Computed values

Calculations on ScZrN (P-6m2, no. 187) with r²SCAN+SOC yield an electronic density of states near the Fermi level (within about 0.2 eV) of 0.332 states/eV per atom. Calculations on ordered Mg0.5Zn0.5S (P3m1, no. 156) ([1-100] axis strained uniaxially by +3%) with DFT-PBEsol (remark: without LO-TO splitting) yield a top zone-centre optical mode of 364 cm⁻¹. With DFT-PBEsol, we obtain for CsNaMg2SbAs (Imm2, no. 44) (remark: doubtful) a ⟨ε∞⟩ of 7.870 and a directionally averaged long-wavelength refractive index of 2.805. Calculations on Rb2LiIrBr6 (P-3m1, no. 164) (ε_biax = +2.4% in the (11-20) plane) with PET-OMat-S (machine-learned potential) yield an average volume per atom of 34 A^3/atom. Calculations on Au4ZrS4 (I-42m, no. 121) with PET-OMAD-S+D3(BJ) (machine-learned potential) (remark: without LO-TO splitting) yield a top zone-centre optical mode of 370 cm⁻¹. With DFT-r2SCAN, we obtain for Cu4Zn2Si2Se5S3 (P1, no. 1) a first-shell Cu bond distance (max.) of 2.448 Å. Calculations on KTlCu4Nb2S8 (Pm, no. 6) (ε_biax = +2% in the (100) plane) with MACE-MPA-0 (machine-learned potential) yield a strain energy of 2.385 meV/atom and a half-trace of the in-plane stress tensor (compression negative) of 0.703 GPa. Calculations on Sc3Zr (Cmmm, no. 65) with DFT-PBEsol yield a Hill-averaged Poisson ratio of 0.299, a longitudinal wave speed cL in a polycrystal of 5.045 km/s, a vt (polycrystal) of 2.699 km/s and a θD from the mean sound velocity of 316.1 K. Calculations on Cu2Ga2Te3S (C2, no. 5) with PET-MAD-S 1.6 (machine-learned potential) yield a formation energy of -0.4 eV per atom. Calculations on BaSr2Tl4O9 (R32, no. 155) with DFT-r2SCAN yield an electron effective mass of 0.31 m_0. Calculations on HfPtSe3Te (P3m1) with DFT-r2SCAN (remark: doubtful: it includes the strain energy of another functional's geometry) yield a formation energy of -1.0 eV per atom. With PET-MAD-S 1.6 (machine-learned potential), we obtain for Al3Ni2 (Immm, no. 71) (biaxially strained by +2% in the (100) plane, cell otherwise fixed) a lowest optical phonon frequency at Γ (imaginary shown as negative) of 82.44 cm⁻¹. Calculations on Hf2Pt3 (I4/mmm, no. 139) with DFT-PBEsol yield an electronic density of states near the Fermi level (within about 0.2 eV) of 0.443 states/eV per atom. Calculations on AlLaZnIn2 (I-4m2, no. 119) with DFT-PBEsol yield a ρ0 × λ (∥ c) of 27.57 10⁻¹⁶ Ω m². Calculations on Au (Fm-3m) (-3% biaxial strain in the (111) plane) with N12 yield a ρ0λ within the basal plane of 8.246 10⁻¹⁶ Ω m², a ρ0 × λ (∥ c) of 8.615 10⁻¹⁶ Ω m² and a half-trace of the in-plane stress tensor (compression negative) of -7.454 GPa. Calculations on GeSi5 (Imm2, no. 44) with PET-OMAD-S (machine-learned potential) yield a shear modulus (VRH average) of 48.64 GPa, a VRH-averaged elastic modulus E of 122.3 GPa, a Hill-averaged Poisson ratio of 0.257, a Vickers hardness HV from an empirical formula of 7.345 GPa, a longitudinal wave speed cL in a polycrystal of 7.177 km/s and a vt (polycrystal) of 4.103 km/s. Calculations on AgCuSn2 (P4/mmm, no. 123) with PET-MAD-S 1.6 (machine-learned potential) (remark: without LO-TO splitting) yield a top zone-centre optical mode of 118 cm⁻¹. With DFT (LDA), we obtain for ordered AlAs0.4Sb0.6 (Imm2, no. 44) an electron effective mass of 0.34 m_0. Calculations on MgHg2Pb2S5 (Imm2, no. 44) with r²SCAN+SOC yield an average volume per atom of 29 A^3/atom. With ωB97X, we obtain for Al2NP (Pmc2_1, no. 26) (ε_biax = -2% in the (010) plane) a computed minimum direct band gap of 6.349 eV. With EAM (force field), we obtain for Ti4TaCo3 (P4/mmm, no. 123) (uniaxially strained by +1.6% along [110], zero transverse strain) a strain energy of 2.412 meV/atom and a uniaxial stress (+ tensile, − compressive) of 3.142 GPa. With DFT-r2SCAN, we obtain for TiWGe4 (F222, no. 22) an electron-phonon coupling strength λ of 0.463 and a mean free path of electrons at 300 K of 4.486 nm. Calculations on BaSrAg4S4 (C2/m, no. 12) with DFT-PBEsol (remark: doubtful) yield a ⟨ε∞⟩ of 7.897 and a directionally averaged long-wavelength refractive index of 2.810. Calculations on MgAl2SeS3 (Cm, no. 8) with r²SCAN+D3(BJ)-ATM (remark: doubtful) yield a directionally averaged hole effective mass (harmonic mean) of 0.909 m_0.